DFT results

With DFT (LDA), we obtain for the (11-20) surface of NaNbO3 (space group R3c) (5.4 Å film) a mean distance to the nearest neighbour of 1.947 Å, a distance between the film's outermost nuclei of 4.094 Å and a shortest distance between two atoms of 1.774 Å.
Calculations on the (0 1 0) surface of HfZrN (space group Cmmm, no. 65) (7.7 Å thick) with DFT-PBE yield a mean distance to the nearest neighbour of 2.221 Å, a distance between the film's outermost nuclei of 6.620 Å and a shortest distance between two atoms of 2.195 Å.
With optB88-vdW, we obtain for the (11-20) surface of Pb<sub>2</sub>SSe (space group P3m1, no. 156) (8.4 Å thick) an ionization energy of 4.58 eV.
Calculations on neutral interstitial copper (Cu<sub>i</sub>) in NaInO<sub>2</sub> (space group R-3m, no. 166) (supercell size: 28 atoms, reference: pure elements) with DFT-PBEsol yield a formation energy of 3.78 eV.
With DFT (LDA), we obtain for a sheet of Ge2SeTe (space group Pmc21) (3 layers) (remark: doubtful: the cells may differ in a second way, such as a distortion that only some of them made, so their differences needn't come from the stated change) an ionization energy of 4.29 eV.
Calculations on N substituting for O (next to 2 Si) in GeSi3O8 (space group P-4) (1 in 16) with HSE06@PBE yield a computed gap between filled and empty levels of 2.906 eV, a net spin moment of the cell of 1 μB and a largest spin moment on one atom of 0.287 μB.
Calculations on neutral selenium on the antimony site (SeSb) (site 1 of 5) in BiSb<sub>5</sub>Se<sub>3</sub>Te<sub>6</sub> (space group P1, no. 1) (periodic cell with 30 atoms) with PBE+D3(BJ) yield a computed gap between filled and empty levels of 0.000 eV.
Calculations on SrPbTi2O6 (space group I-42m) with DFT-PBE (remark: doubtful) yield a hole mass (harmonic mean over directions) of 1.146 m_e.
Calculations on the (1 0 0) surface of Ir<sub>2</sub>NiSi<sub>6</sub> (space group Immm, no. 71) (7.8 Å thick) with DFT (LDA) yield a work function of 5.13 eV.
With DFT-PBEsol, we obtain for the (11-20) surface of Ga2PAs (space group P3m1) (7.8 Å film) an ionization energy of 5.35 eV.
With RPBE, we obtain for NaAlGe (space group P4/nmm, no. 129) a density of states within about 0.2 eV of the Fermi level of 0.142 states/eV per atom.
With DFT-PBE, we obtain for the (0 0 1) surface of layered perovskite Sr<sub>2</sub>VO<sub>4</sub> (12.8 Å thick) a mean distance to the nearest neighbour of 2.125 Å, a distance between the film's outermost nuclei of 10.36 Å and a shortest distance between two atoms of 1.913 Å.